First-principles data

(101) face of α-cristobalite SiO2 carrying 4.9 NH2 per nm², etch step (*O)3Si(NH2) + HF(g) → (*O)2SiF(NH2) + *OH (HF breaking the Si-O back bond, with a neighbouring group of the surface as the proton's relay), supercell cross-section 1.63 nm² by rev-vdW-DF2//r2SCAN+rVV10 (remark: r2SCAN+rVV10 missed its lab check on barriers; the surface is metastable, as it has a lower form) → E(TS) − E(adsorbed reactants) 1.39 eV, transition-state energy relative to the separated reactants 0.72 eV, reverse activation barrier 0.88 eV